Computed values

crystal & space group & case & functional & result \\
\hline
HgZn$_{5}$Te$_{6}$ & Cm, monoclinic & -3% biaxial strain parallel to (100) & Stillinger-Weber (force field) & strain-induced change in total energy 14.91 meV per atom; mean in-plane stress (negative in compression) -2.928 GPa \\
LiNiO$_{2}$ & C2/m, monoclinic & +3% biaxial strain parallel to (100) & MACE-MPA-0 (machine-learned potential) & strain-induced change in total energy 11.39 meV per atom; mean in-plane stress (negative in compression) 6.583 GPa \\
Bi$_{2}$Se$_{2}$Te & - & 2D sheet, both in-plane lattice constants changed by +1% & DFT-PBE & strain-induced change in total energy 1.192 meV per atom; average in-plane stress (tensile positive) 0.718 N/m \\
YRh$_{3}$C & Pm-3m, cubic & ε = +3% along [111], all other strain components zero & DFT-PBE & strain-induced change in total energy 11.71 meV per atom; uniaxial stress (tension positive) 8.344 GPa \\
In$_{4}$Sb$_{3}$P & P-43m, cubic & -0.75% strain applied along the [110] axis & MACE-MPA-0+D3(BJ) (machine-learned potential) & strain-induced change in total energy 0.279 meV per atom; uniaxial stress (tension positive) -0.369 GPa \\
SnGe & Pmma, orthorhombic & [100], [010] shear strain component = +2.25% & PBE+D3 & strain-induced change in total energy 0.964 meV per atom; shearing stress 0.450 GPa \\
TaWSe4 & - & sheet, +2% uniaxial strain in its plane, at right angles to a shortest lattice vector, other dimensions held & SevenNet-l3i5 (machine-learned potential) & strain-induced change in total energy 3.386 meV per atom; uniaxial stress (tension positive) 1.609 N/m \\
LaYAl$_{2}$O$_{6}$ & R32, rhombohedral & -1.2% biaxial strain parallel to (0001) & DFT-PBEsol & strain-induced change in total energy 4.768 meV per atom; mean in-plane stress (negative in compression) -5.846 GPa \\
Ir$_{3}$Pt & Cmmm, orthorhombic & +0.8% strain applied along the [100] axis & PET-OMAD-S (machine-learned potential) & strain-induced change in total energy 1.295 meV per atom; uniaxial stress (tension positive) 3.634 GPa \\
InGaN2 & P3m1 & +2% biaxial strain in the (0001) plane, other dimensions held & DFT-PBEsol & strain-induced change in total energy 10.95 meV per atom; mean in-plane stress (negative in compression) 6.478 GPa \\
KFeSe$_{2}$ & C2/c, monoclinic & (001) in-plane biaxial strain of +2%, no out-of-plane cell relaxation & SevenNet-l3i5 (machine-learned potential) & strain-induced change in total energy 2.266 meV per atom; mean in-plane stress (negative in compression) 0.612 GPa \\
ScAl$_{2}$N$_{3}$ & Cm, monoclinic & +1.2% strain applied along the [100] axis & DFT-PBE & strain-induced change in total energy 0.972 meV per atom; uniaxial stress (tension positive) 2.266 GPa \\
InAlN$_{2}$ & P3m1, trigonal & +1% biaxial strain parallel to (11-20) & PET-OMat-S (machine-learned potential) & strain-induced change in total energy 2.523 meV per atom; mean in-plane stress (negative in compression) 3.033 GPa \\
Y$_{2}$O$_{3}$ & P-42$_{1}$c, tetragonal & (110) in-plane biaxial strain of +2.4%, no out-of-plane cell relaxation & CHGNet 0.3.0 (machine-learned potential) & strain-induced change in total energy 11.07 meV per atom; mean in-plane stress (negative in compression) 3.834 GPa \\
GaInPSb & R3m & -0.8% uniaxial strain along [0001] & LAK & strain-induced change in total energy 0.667 meV per atom; uniaxial stress (tension positive) -0.932 GPa \\
CdZnSeTe & R3m & -0.8% biaxial strain in the (0001) plane & Stillinger-Weber (force field) & strain-induced change in total energy 1.145 meV per atom; mean in-plane stress (negative in compression) -0.816 GPa \\